First-principles data

Task: estimate the PET-OMAD-S (machine-learned potential) result for the neutral Pd vacancy (11-fold site) in AgPd7Se2 (I4/mmm) (pure-element reservoirs, 30-atom supercell).
Answer: formation energy 0.82 eV

Task: estimate the r²SCAN result for Ti substituting for Zr in HfZr2B6 (P6/mmm) (1 in 12).
Answer: density of states within about 0.4 eV of the Fermi energy 0.097 states/eV per atom

Task: estimate the HSE result for neutral W on the Te site (site 6 of 7) in V3WSeTe7 (R3m) (pure-element reservoirs, 36-atom supercell) (remark: doubtful: it includes the strain energy of another functional's geometry).
Answer: formation energy 3.91 eV

Q: What does GGA-PBEsol give for the (100) surface of TaWN (P4/nmm) (7.7 Å film) (remark: doubtful)?
A: The density of states within about 0.2 eV of the Fermi energy is 0.609 states/eV per atom.

Q: What does HISS give for the (110) surface of AgScY2 (P4/mmm) (7.4-Å-thick slab)?
A: The density of states within about 0.2 eV of the Fermi energy is 1.115 states/eV per atom.

Task: estimate the r²SCAN result for the (010) surface of BiSn5Se6 (C2/m) (12.4-Å-thick slab).
Answer: density of states within about 0.2 eV of the Fermi energy 0.300 states/eV per atom

Task: estimate the GGA-PBEsol result for Sn incorporated on the Bi sublattice in BiAg4Sb (F-43m) (sublattice concentration 1/4) (remark: doubtful).
Answer: energy of substitution -0.15 eV

Task: estimate the HSE result for the (100) surface of SnAu2 (I4/mmm) (13.0-Å-thick slab).
Answer: density of states within about 0.2 eV of the Fermi energy 0.270 states/eV per atom

Task: estimate the HSEsol result for Pb incorporated on the Sb sublattice (site 3 of 3) in Ni3La4Sb8 (Fmm2) (sublattice concentration 1/16).
Answer: density of states within about 0.4 eV of the Fermi energy 0.374 states/eV per atom

Task: estimate the r²SCAN result for the (100) surface of ZnPt2ScSr (I-4m2) (10.4-Å-thick slab).
Answer: density of states within about 0.2 eV of the Fermi energy 0.422 states/eV per atom

Task: estimate the DFT-LDA result for Nb3TiC2P2 (P3m1) (remark: doubtful: it includes the strain energy of another functional's geometry).
Answer: E_f -0.99 eV atom⁻¹

Q: What does optB88-vdW give for the (100) surface of Ga2Mg5Ba (Immm) (11.2-Å-thick slab)?
A: The density of states within about 0.2 eV of the Fermi energy is 0.498 states/eV per atom.

Q: What does GGA-PBEsol give for neutral Ba on the Sr site (next to 2 Ba and 10 Sr) in Sr7Ba2 (P-31m) (Sr-rich limit, 27-atom supercell)?
A: The formation energy is -0.09 eV.

Task: estimate the GGA-PBEsol result for IrPrGe (Pnma).
Answer: magnetic moment per atom 0.69 μ_B/atom

Task: estimate the r²SCAN result for In substituting for Au in PtAu2Zn (P4/mmm) (1 in 16).
Answer: a 3.987 Å, c lattice constant 4.017 Å, average distance from the dopant site to its 12 nearest neighbors 2.851 Å and per-atom volume change ΔV/V0 0.466 %

Task: estimate the GGA-PBEsol result for the (11-20) surface of Sn4GeTe5 (R-3m) (6.6 Å film) (remark: doubtful: the cells may differ in a second way, such as a distortion that only some of them made, so their differences needn't come from the stated change).
Answer: ionization potential (IP) 4.48 eV

Task: estimate the GGA-PBEsol result for neutral Sc on the Pt site (site 2 of 3) in Ga3Pt4ScLa2 (P-4m2) (simulation box of 30 atoms).
Answer: density of states within about 0.4 eV of the Fermi energy 0.660 states/eV per atom

Task: estimate the BEEF-vdW result for TlAgS2 (I-42d).
Answer: GH 11.83 GPa, Hill-averaged Young's modulus 32.40 GPa, stiffness matrix element C11 49.63 GPa, stiffness matrix element C12 37.07 GPa, stiffness matrix element C13 37.09 GPa and stiffness matrix element C33 50.08 GPa

Q: What does HSE give for a (110) film of PtCuAl (about 8 Å thick, with Ni for the outermost Cu) (remark: doubtful)?
A: The density of states within about 0.2 eV of the Fermi energy is 0.478 states/eV per atom.

Q: What does GGA-PBEsol give for NiV8 (I4/mmm)?
A: The mean atomic volume is 12.6 Å^3/atom.

Q: What does HSE give for wurtzite InAs (P63mc)?
A: The effective mass of electrons is 0.02 m_e.
As measured, InAs (phase not stated) has an electron mass of 0.023 m_e (4 K).

Q: What does DFT-LDA give for the (100) surface of WHfBaN4 (P2_1/m) (10.8-Å-thick slab)?
A: The calculated bandgap is 1.40 eV.

Q: What does r²SCAN give for WMoBa6O12 (R-3)?
A: The bulk modulus B0 is 87 GPa.

Task: estimate the vdW-DF3-opt2 result for Sc incorporated on the Ca sublattice in ordered Ba0.5Sr0.25Ca0.25 (F-43m) (sublattice concentration 1/8).
Answer: density of states within about 0.4 eV of the Fermi energy 1.523 states/eV per atom

Q: What does LDA+U give for a nanosheet of plutonium triiodide (Cmcm) (1-layer)?
A: The largest local spin magnetic moment μ_spin is 4.896 μB.

Task: estimate the r²SCAN result for Pd4NiIr (Amm2).
Answer: magnetic moment per atom 0.52 μ_B/atom

Task: estimate the OFR2 result for the (110) surface of CrYLaN4 (P2_1/m) (7.6-Å-thick slab).
Answer: electron affinity (EA) 2.27 eV

Q: What does r²SCAN give for W incorporated on the Hf sublattice (14-fold site) in AlRu4Hf3 (R-3m) (sublattice concentration 1/12)?
A: The density of states within about 0.4 eV of the Fermi energy is 0.281 states/eV per atom.

Q: What does r²SCAN give for Zr incorporated on the Hf sublattice in Fe4HfMg (F-43m) (sublattice concentration 1/4)?
A: The density of states within about 0.4 eV of the Fermi energy is 0.779 states/eV per atom, the spin polarisation near the Fermi level is -49.22 %, the total spin magnetic moment of the cell is 32.8 μB and the largest local spin magnetic moment μ_spin is 2.450 μB.

Q: What does r²SCAN+rVV10 give for the (11-20) surface of Cd3S2Te (P3m1) (10.7-Å-thick slab)?
A: The electron affinity (EA) is 4.14 eV.

Task: estimate the MN15 result for As incorporated on the Se sublattice in Bi2S2Se (Immm) (dopant: As, 20%) (remark: doubtful: the cells may differ in a second way, such as a distortion that only some of them made, so their differences needn't come from the stated change).
Answer: calculated max. energy gap near EF 2.481 eV and calculated energy separation between the highest filled and lowest empty states 2.481 eV

Task: estimate the r²SCAN result for I incorporated on the Te sublattice (next to 3 Ca and 3 Sr) in Ca2SrTe3 (P-3m1) (sublattice concentration 1/12).
Answer: a 4.587 Å, c lattice constant 11.21 Å, average distance from the dopant site to its 6 nearest neighbors 3.373 Å and per-atom volume change ΔV/V0 -0.344 %